Computed values

Compound	Symmetry	System	Method	Remark	Result
NaAuO2	Cmcm	+1% uniaxial strain along [010]	r2SCAN	doubtful	hole conductivity effective mass (directional harmonic mean) 2.026 mₑ
rhombohedral ZnGa₂GeO₆	R3	-	LDA	-	hole conductivity effective mass (directional harmonic mean) 1.918 mₑ
monoclinic indium gallium aluminum oxide (In₂GaAlO₆)	Cm	-	r2SCAN	doubtful	hole conductivity effective mass (directional harmonic mean) 3.417 mₑ
monoclinic SbS₂	C2/m	biaxial ε_∥ = +3%, (001) plane	TASK	-	hole conductivity effective mass (directional harmonic mean) 0.392 mₑ
rhombohedral Cd₅Zn₃Se₆Te₂	R3m	-	r²SCAN+D3(BJ)	doubtful: the gap is so narrow that the bands may be inverted	hole conductivity effective mass (directional harmonic mean) 0.253 mₑ
rhombohedral lead cadmium telluride (PbCdTe₂)	R3m	-	MS2	-	hole conductivity effective mass (directional harmonic mean) 0.477 mₑ
HgN4H8Cl2	C2/m	-	LAK	-	hole conductivity effective mass (directional harmonic mean) 1.966 mₑ
Cs2AuH5	I4mm	-	r2SCAN	-	hole conductivity effective mass (directional harmonic mean) 1.496 mₑ
NaCaLuH6	P-6	-	r²SCAN+rVV10	-	hole conductivity effective mass (directional harmonic mean) 1.556 mₑ
tetragonal strontium tin oxide (Sr₄Sn₃O₁₀)	I4/mmm	biaxial ε_∥ = +1.6%, (100) plane	PBEsol	-	hole conductivity effective mass (directional harmonic mean) 1.247 mₑ; elastic strain energy 6.185 meV per atom; ⟨σ_∥⟩ (tension positive) 4.549 GPa
C6N6S3	P21/m	-	rVV10	doubtful	hole conductivity effective mass (directional harmonic mean) 3.059 mₑ
scheelite-type calcium molybdate	-	+1.6% biaxial strain in (100), no Poisson relaxation	r2SCAN	-	hole conductivity effective mass (directional harmonic mean) 2.232 mₑ; elastic strain energy 3.206 meV per atom; ⟨σ_∥⟩ (tension positive) 2.842 GPa
Sr2CaGa2P4	P1	+0.5% uniaxial strain along [100]	PBEsol	-	hole conductivity effective mass (directional harmonic mean) 0.302 mₑ; elastic strain energy 0.088 meV per atom; uniaxial stress (tension positive) 0.301 GPa
orthorhombic barium lead titanium oxide (BaPbTi₂O₆)	Pmm2	at the lattice parameters of BaPbSn₂O₆	PBEsol	-	hole conductivity effective mass (directional harmonic mean) 1.115 mₑ
monoclinic C₁₀H₂I₂O₂S₂	P2₁/c	under an applied pressure of 3 GPa	rVV10	-	hole conductivity effective mass (directional harmonic mean) 1.526 mₑ
cubic scandium gallium bromide (ScGaBr₆)	Fm3̄m	-	r2SCAN	doubtful	hole conductivity effective mass (directional harmonic mean) 1.066 mₑ
orthorhombic C₂H₆IP	Pbca	-	r²SCAN+D3(BJ)	doubtful	hole conductivity effective mass (directional harmonic mean) 6.867 mₑ
triclinic magnesium lead zinc sulfide (Mg₃PbZn₂S₆)	P1	-	r2SCAN	-	hole conductivity effective mass (directional harmonic mean) 0.917 mₑ
monoclinic Zn₂P₂O₇ (zinc pyrophosphate)	P2₁/c	-	r2SCAN	-	hole conductivity effective mass (directional harmonic mean) 1.421 mₑ
Rb3NbO4	I-42m	+4.5% biaxial strain in the (100) plane	r2SCAN	doubtful	hole conductivity effective mass (directional harmonic mean) 4.117 mₑ
rhombohedral K₄ZnAsP	R3m	-	SCAN	doubtful	hole conductivity effective mass (directional harmonic mean) 2.424 mₑ
SrWO4	P2/c	+1.5% uniaxial strain along [001]	PBEsol	-	hole conductivity effective mass (directional harmonic mean) 1.841 mₑ; elastic strain energy 1.214 meV per atom; uniaxial stress (tension positive) 2.044 GPa
orthorhombic Cd₃GeS₃Te	Amm2	-4.5% biaxial strain in (001), no Poisson relaxation	PBEsol	-	hole conductivity effective mass (directional harmonic mean) 0.419 mₑ; ⟨σ_∥⟩ (tension positive) -5.969 GPa
CdMg2ZnTe4	Pmm2	-	PBEsol	-	hole conductivity effective mass (directional harmonic mean) 0.317 mₑ; modulus of rigidity (Hill average) 14.44 GPa; Young's modulus E in the Hill approximation 38.74 GPa; polycrystalline Poisson's ratio ν (Hill average) 0.342; polycrystalline longitudinal elastic wave velocity v_l 3.545 km/s
rhombohedral Co₄P₄Se₃S	R3	at the lattice parameters of Rh₄P₄Se₃S	PBEsol	-	hole conductivity effective mass (directional harmonic mean) 0.497 mₑ
orthorhombic Al₄ZrGeS₁₀	Amm2	biaxial ε_∥ = -0.5%, (100) plane	PBEsol	-	hole conductivity effective mass (directional harmonic mean) 0.522 mₑ; elastic strain energy 0.487 meV per atom; ⟨σ_∥⟩ (tension positive) -0.662 GPa
cubic CSe₂ (carbon diselenide)	Pa3̄	-	vdW-DF2	-	hole conductivity effective mass (directional harmonic mean) 1.387 mₑ
monoclinic GaBr₂I	C2/m	-	r²SCAN+D3(BJ)	doubtful	hole conductivity effective mass (directional harmonic mean) 8.593 mₑ
C2H4Bi4	Cc	-	MGGAC	doubtful	hole conductivity effective mass (directional harmonic mean) 0.651 mₑ
tetragonal C₂HgN₂	I4̄2d	-	GLLB-SC	-	hole conductivity effective mass (directional harmonic mean) 3.063 mₑ
rhombohedral Cd₄Zn₃S₆Se	R3m	-	r2SCAN	-	hole conductivity effective mass (directional harmonic mean) 0.483 mₑ
tetragonal B₇N₅P₂	I4̄m2	-	vdW-DF2	doubtful	hole conductivity effective mass (directional harmonic mean) 0.348 mₑ